Computed values

crystal  symmetry  functional  bulk modulus [GPa]
SnTa6Sb  Pm-3, #200  DFT-r2SCAN  196
Ga4Mg3Ca  P4/mmm, #123  DFT-r2SCAN  50
Pd3Au8  C2/m  DFT-r2SCAN  163
Zr2Ru3Si4  C2/c  DFT-r2SCAN  207
PdNi2Sc3  P4/mmm, #123  DFT-r2SCAN  118
NiCa3Sr  P-1, #2  r2SCAN+rVV10  20
Sn3Gd  Pm-3m, #221  DFT-r2SCAN  62
Ga2IrRu  Fm-3m, #225  DFT-r2SCAN  240
C14H24F4N4Ti  P-1, #2  r2SCAN+rVV10  15
Ge2SiAs3  C2/m, #12  r2SCAN+rVV10  33
AlNaI4  Pnma, #62  r2SCAN+rVV10  11
Ti2MnS6  C2/m, #12  r2SCAN+rVV10  38
Zn2TaTi3  Pmmm, #47  DFT-r2SCAN  124
Ir4Ti3Zr  P4/mmm, #123  DFT-r2SCAN  226
L12 Al3Y  -  DFT-r2SCAN  82
In3ZnCa3Ge2  P-62m, #189  DFT-r2SCAN  53
Ir2DySi2  I4/mmm, #139  DFT-r2SCAN  191
CuMn2Sr2As2O2  I-4m2, #119  DFT-r2SCAN  79
Zn2AuAgCa  Imm2, #44  DFT-r2SCAN  71
Sn3Au2Sr3  Cmcm, #63  DFT-r2SCAN  50
FeMn3La2Ge4  P-4m2, #115  DFT-r2SCAN  82
Ni9Fe2Ta  P4/mmm, #123  DFT-r2SCAN  221
Ga2Zn5Sr5  C2/m, #12  DFT-r2SCAN  28
Al9Pt2Mg  I4_1/amd, #141  DFT-r2SCAN  108
NiV2O6  C2/m  r2SCAN+U  64
TiTe3O8  Ia-3, #206  DFT-r2SCAN  38
Al4Ga7Zn  P-1, #2  DFT-r2SCAN  69
Ba2ZnSbP  P21/m  r2SCAN+rVV10  34
GaZn3Ni3  R-3m, #166  DFT-r2SCAN  145
Zr4CuSe8  F-43m, #216  DFT-r2SCAN  57
AlGa3Au4Sr2  P-4m2, #115  DFT-r2SCAN  79
Al4Ga2CuLa  P4/mmm, #123  DFT-r2SCAN  88